* strontium zinc silicate (space group P-421m, tetragonal), bismuth-on-silicon substitution, 1 out of 8: r²SCAN+rVV10 net spin magnetization integrated over the cell 1 μ_B, largest single-site spin moment (m_max) 0.371 μ_B
* LiSrBO3 (space group P21/c, monoclinic), potassium-on-strontium substitution, 1 out of 4: PBEsol net spin magnetization integrated over the cell 0.995 μ_B, largest single-site spin moment (m_max) 0.099 μ_B
* LiNO3 (space group C2/c), Cl substituting for O, 1 in 18: LDA net spin magnetization integrated over the cell 1 μ_B, largest single-site spin moment (m_max) 0.365 μ_B
* HfSn2Pt2S10 (space group P3m1, trigonal), neutral copper in an interstitial position, 45 atoms per supercell: DD-r²SCANH (remark: doubtful) net spin magnetization integrated over the cell 0.500 μ_B, largest single-site spin moment (m_max) 0.061 μ_B
* SnTeS4 (space group Pmn21, orthorhombic), gallium-on-tellurium substitution, 1 out of 4: rVV10 (remark: doubtful: the moment doesn't fit the electron count, so bands are partly filled on this k-mesh) net spin magnetization integrated over the cell 0.503 μ_B, largest single-site spin moment (m_max) 0.054 μ_B
* rh-indium oxide, arsenic-on-oxygen substitution, 1 out of 24: PBEsol net spin magnetization integrated over the cell 1.064 μ_B, largest single-site spin moment (m_max) 0.354 μ_B
* CaGeO3 perovskite (space group Pnma), Pd substituting for Ca, 1 in 8: TASK net spin magnetization integrated over the cell 2 μ_B, largest single-site spin moment (m_max) 1.413 μ_B
* Ba2LaTaO6 (space group R-3, rhombohedral), neutral antisite lanthanum on the barium sublattice, 30 atoms per supercell: r²SCAN (remark: doubtful) net spin magnetization integrated over the cell 0.314 μ_B, largest single-site spin moment (m_max) 0.078 μ_B
* Mg4AuSn (space group R-3m), Mn substituting for Mg (10-fold site), 1 in 16: LDA (remark: doubtful) net spin magnetization integrated over the cell 3.731 μ_B
* alpha-lead(II) oxide, chromium-on-lead substitution, 1 out of 16: r²SCAN net spin magnetization integrated over the cell 4 μ_B
* ordered Ga0.25Al0.75P0.75As0.25 (space group Amm2, orthorhombic), neutral antisite gallium on the arsenic sublattice, 32 atoms per supercell: LDA (remark: doubtful: the moment doesn't fit the electron count, so bands are partly filled on this k-mesh) net spin magnetization integrated over the cell 0.581 μ_B, largest single-site spin moment (m_max) 0.072 μ_B
* W2MoS5Te (space group P3m1, trigonal), neutral missing sulfur atom (site 3 of 5), 36 atoms per supercell: r²SCAN+D3(BJ) net spin magnetization integrated over the cell 0.075 μ_B, largest single-site spin moment (m_max) 0.020 μ_B
* BiRhBr6, neutral Rh vacancy in a sheet, 32-atom cell: r²SCAN net spin magnetization integrated over the cell 3 μ_B, largest single-site spin moment (m_max) 0.230 μ_B
* silica (space group P1, triclinic), nitrogen-on-oxygen substitution (site 7 of 8), 1 out of 16: r²SCAN net spin magnetization integrated over the cell 1 μ_B, largest single-site spin moment (m_max) 0.582 μ_B
* hexagonal perovskite Ba5Ta4O15, rhenium-on-tantalum substitution (3-fold site), 1 out of 4: HSE06 net spin magnetization integrated over the cell 2 μ_B, largest single-site spin moment (m_max) 1.483 μ_B
* SrSnF6 (space group R-3, rhombohedral), gallium-on-tin substitution, 1 out of 4: r²SCAN net spin magnetization integrated over the cell 1 μ_B, largest single-site spin moment (m_max) 0.162 μ_B
* ordered Sc0.5In0.5N (space group C2/c, monoclinic), silicon-on-nitrogen substitution (next to 3 In and 3 Sc), 1 out of 16: HSEsol (remark: doubtful) net spin magnetization integrated over the cell 0.500 μ_B, largest single-site spin moment (m_max) 0.106 μ_B
* Sr2H3B5O11 (space group C2), neutral B vacancy (site 1 of 3), 42-atom cell: r²SCAN net spin magnetization integrated over the cell 3 μ_B, largest single-site spin moment (m_max) 0.560 μ_B
* SrBi2O4 (space group C2/m, monoclinic), ruthenium-on-bismuth substitution (site 2 of 2), 1 out of 8: r²SCAN+rVV10 net spin magnetization integrated over the cell 1 μ_B, largest single-site spin moment (m_max) 0.585 μ_B
* Cu2HgSiS4 (space group Pmn21), Re substituting for Hg, 1 in 4: PBEsol (remark: doubtful: the cell isn't fully relaxed) net spin magnetization integrated over the cell 0.926 μ_B, largest single-site spin moment (m_max) 0.316 μ_B
* B-type lutetium oxide, phosphorus-on-oxygen substitution (site 2 of 5), 1 out of 18: r²SCAN net spin magnetization integrated over the cell 1 μ_B, largest single-site spin moment (m_max) 0.371 μ_B
* ε-cobalt monosilicide, silver-on-silicon substitution, 3.12% Ag doping: PBEsol (remark: doubtful) net spin magnetization integrated over the cell 0.215 μ_B, largest single-site spin moment (m_max) 0.022 μ_B
* hexagonal zinc metatitanate, vanadium-on-zinc substitution, 12.5% V doping: PBEsol net spin magnetization integrated over the cell 3 μ_B, largest single-site spin moment (m_max) 1.814 μ_B
* La3Y2LuO9 (space group P3m1), neutral Y vacancy (site 1 of 2), 30-atom cell: HSE06 net spin magnetization integrated over the cell 3 μ_B